Calculated properties

Within r2SCAN meta-GGA, FeCo₂Sn₃ (space group Cmmm, orthorhombic) is found to have a shear modulus of 58 GPa and a Young's modulus of 149 GPa.
Within r2SCAN meta-GGA, Ti11B18C2 (space group Immm) is found to have a shear modulus of 252.6 GPa and a Young's modulus of 574 GPa.
Within r2SCAN meta-GGA, Nb₅N₆ (space group P6₃/mcm, hexagonal) is found to have a shear modulus of 164 GPa and a Young's modulus of 414 GPa.
Within r2SCAN meta-GGA, Cs₂KCr₃H₁₂ (space group R-3m, rhombohedral) is found to have a shear modulus of 19 GPa and a Young's modulus of 47 GPa.
Within r2SCAN+rVV10, CsRbKAuPb3Sn (space group Pc) is found to have a shear modulus of 9 GPa and a Young's modulus of 22 GPa.
ScTi3Mn8 (space group C2/m) was studied in r2SCAN meta-GGA, where its shear modulus equals 78 GPa and its Young's modulus equals 162 GPa.
CuHfO₃ (space group P6₃/mmc, hexagonal) was studied in r2SCAN+U, where its shear modulus equals 66 GPa and its Young's modulus equals 179 GPa.
Th₃OsH₄O₄ (space group P4/mmm, tetragonal) was studied in r2SCAN+rVV10, where its shear modulus equals 60 GPa and its Young's modulus equals 163 GPa.
Within r2SCAN+U, Al3MoO6 (space group Pna21) is found to have a shear modulus of 76 GPa and a Young's modulus of 198 GPa.
Within r2SCAN meta-GGA, K₃Na₂Sr₃Nb₄Mo₄O₂₄ (space group C2, monoclinic) is found to have a shear modulus of 106 GPa and a Young's modulus of 268 GPa.
ZnSnP₂ (zinc tin phosphide) (space group P-4m2, tetragonal) was studied in r2SCAN+rVV10, where its shear modulus equals 44 GPa and its Young's modulus equals 110 GPa.
Within r2SCAN+rVV10, SbS2 (space group C2/m) is found to have a shear modulus of 17 GPa and a Young's modulus of 42 GPa.
Within r2SCAN+rVV10, GeSeS (space group P-4, tetragonal) is found to have a shear modulus of 16 GPa and a Young's modulus of 40 GPa.
double perovskite LiNd₂OsO₆ was studied in r2SCAN meta-GGA, where its shear modulus equals 60 GPa and its Young's modulus equals 156 GPa.
Within r2SCAN meta-GGA, LBO (lithium triborate) is found to have a shear modulus of 49 GPa and a Young's modulus of 125 GPa.
Ti₂SiO₆ (space group P4₂/mnm, tetragonal) was studied in r2SCAN+U, where its shear modulus equals 141 GPa and its Young's modulus equals 358 GPa.
Within r2SCAN+rVV10, Pb3TiO5 (space group P21) is found to have a shear modulus of 24 GPa and a Young's modulus of 58 GPa.
Experiment gives Bi2Se3 (R-3m) a Young's modulus of 70 GPa (film, on c-plane sapphire, approximate, Berkovich nanoindentation). Within r2SCAN+rVV10, Bi₂Se₃ (bismuth triselenide) (space group R-3c, rhombohedral) is found to have a shear modulus of 11 GPa and a Young's modulus of 30 GPa.
Ni₂FeGe (space group Fm-3m, cubic) was studied in r2SCAN meta-GGA, where its shear modulus equals 44 GPa and its Young's modulus equals 122 GPa.
Within r2SCAN meta-GGA, Ba₂Sr₂MnFeTaWO₁₂ (space group Cc, monoclinic) is found to have a shear modulus of 66 GPa and a Young's modulus of 168 GPa.
Within r2SCAN meta-GGA, ZrWOs (space group Imma, orthorhombic) is found to have a shear modulus of 85 GPa and a Young's modulus of 229 GPa.
Within r2SCAN meta-GGA, CuBe₄N₃ (space group R-3m, rhombohedral) is found to have a shear modulus of 131 GPa and a Young's modulus of 322 GPa.
Measurements on NbSe3 (P21/m) find a Young's modulus of 250 GPa (298 K, along chain axis, vibrating reed). NbSe₃ (niobium triselenide) (space group P2₁/m, monoclinic) was studied in r2SCAN+rVV10, where its shear modulus equals 27 GPa and its Young's modulus equals 68 GPa.
Sc₂Co₃Si₅ (space group C2/c, monoclinic) was studied in r2SCAN meta-GGA, where its shear modulus equals 90 GPa and its Young's modulus equals 229 GPa.